Simulation summary

At the r2SCAN+rVV10//rev-vdW-DF2 level, the reaction Ru(C2H5)Cp(CO)2* → Ru(cyclo[CCHCHCHCH])(C2H5)(CO)2* + H* on Ru(10-15) precovered with 11.8 H per nm² (slab area 1.69 × 10⁻¹⁴ cm² per cell) (remark: the same calculation in rev-vdW-DF2 missed its lab check on clean surfaces' barriers; only an estimate, as no saddle converged) shows a reaction barrier measured from the adsorbed reactant of 0.57 eV and an apparent activation energy relative to the gas-phase reactant of -2.02 eV. According to RPBE//rev-vdW-DF2, the decomposition of HCOOH* into CHOH* and O* over Ir(211) with MeCp preadsorbed at 1.6 × 10¹⁴ cm⁻² (slab area 1.82 × 10⁻¹⁴ cm² per cell) has a reaction barrier measured from the adsorbed reactant of 0.60 eV and an E$_a$ of the reverse step, with the products adsorbed apart as the reference of 1.21 eV. According to RPBE//rev-vdW-DF2, the surface reaction CHCHCHCHCCHCH_ads → CHCHCCHCH_ads + C$_2$H$_2$_ads over Rh(100) has a reaction barrier measured from the adsorbed reactant of 0.96 eV.